{"compound": "rhombohedral K4ZnBi2", "space_group": "R-3m", "method": "DFT (PBE)", "total magnetic moment per atom [Bohr magnetons per atom]": 0.0}
{"compound": "orthorhombic KCuCrSe3", "space_group": "Cmcm", "method": "DFT (PBE)", "total magnetic moment per atom [Bohr magnetons per atom]": 0.4}
{"compound": "orthorhombic RbYCdO3", "space_group": "Cmcm", "method": "r2SCAN+rVV10", "total magnetic moment per atom [Bohr magnetons per atom]": 0.0}
{"compound": "cubic ScHfTc2", "space_group": "Fm-3m", "method": "r2SCAN meta-GGA", "total magnetic moment per atom [Bohr magnetons per atom]": 0.0}
{"compound": "hexagonal YPdZn", "space_group": "P-62m", "method": "r2SCAN meta-GGA", "total magnetic moment per atom [Bohr magnetons per atom]": 0.0}
{"compound": "tetragonal W2AlSi3", "space_group": "P4mm", "method": "r2SCAN meta-GGA", "total magnetic moment per atom [Bohr magnetons per atom]": 0.0}
{"compound": "orthorhombic LaZnGa", "space_group": "Pnma", "method": "r2SCAN meta-GGA", "total magnetic moment per atom [Bohr magnetons per atom]": 0.0}
{"compound": "monoclinic Hg4Se3S", "space_group": "Pm", "method": "optB86b-vdW", "total magnetic moment per atom [Bohr magnetons per atom]": 0.0}
{"compound": "Ti2V4H13", "space_group": "Amm2", "method": "r2SCAN meta-GGA", "total magnetic moment per atom [Bohr magnetons per atom]": 0.0}
{"compound": "trigonal SrPd5H6", "space_group": "P3m1", "method": "r2SCAN meta-GGA", "total magnetic moment per atom [Bohr magnetons per atom]": 0.0}
{"compound": "orthorhombic NaMnAsO4", "space_group": "Imma", "method": "r2SCAN+U", "total magnetic moment per atom [Bohr magnetons per atom]": 0.0}
{"compound": "trigonal FeO2", "space_group": "P-31m", "method": "r2SCAN+U", "total magnetic moment per atom [Bohr magnetons per atom]": 0.0}
{"compound": "orthorhombic CsCdI3", "space_group": "Cmmm", "method": "HSE06 hybrid DFT", "total magnetic moment per atom [Bohr magnetons per atom]": 0.0}
{"compound": "orthorhombic FeVF4", "space_group": "Cmmm", "method": "r2SCAN+U", "total magnetic moment per atom [Bohr magnetons per atom]": 0.2}
{"compound": "orthorhombic LaAlS3", "space_group": "Pnma", "method": "DFT (PBE)", "total magnetic moment per atom [Bohr magnetons per atom]": 0.0}
{"compound": "orthorhombic Cs2Al5F17", "space_group": "Cmmm", "method": "r2SCAN+rVV10", "total magnetic moment per atom [Bohr magnetons per atom]": 0.0}
{"compound": "hexagonal LaPdSb", "space_group": "P6_3mc", "method": "r2SCAN meta-GGA", "total magnetic moment per atom [Bohr magnetons per atom]": 0.0}
{"compound": "trigonal CsBe2F5", "space_group": "P31m", "method": "HSE06 hybrid DFT", "total magnetic moment per atom [Bohr magnetons per atom]": 0.0}
{"compound": "tetragonal Sr2LaSiCl3", "space_group": "P4/mmm", "method": "r2SCAN meta-GGA", "total magnetic moment per atom [Bohr magnetons per atom]": 0.0}
{"compound": "orthorhombic Na2CuAs", "space_group": "Cmcm", "method": "HSE06 hybrid DFT", "total magnetic moment per atom [Bohr magnetons per atom]": 0.0}
{"compound": "cubic Cs2ScInF6", "space_group": "Fm-3m", "method": "r2SCAN+rVV10", "total magnetic moment per atom [Bohr magnetons per atom]": 0.0}
{"compound": "orthorhombic YbMgPb", "space_group": "Pnma", "method": "r2SCAN meta-GGA", "total magnetic moment per atom [Bohr magnetons per atom]": 0.0}
{"compound": "rhombohedral VMoO3", "space_group": "R-3", "method": "r2SCAN+U", "total magnetic moment per atom [Bohr magnetons per atom]": 0.0}
{"compound": "trigonal NaCaLuF6", "space_group": "P3", "method": "r2SCAN0", "total magnetic moment per atom [Bohr magnetons per atom]": 0.0}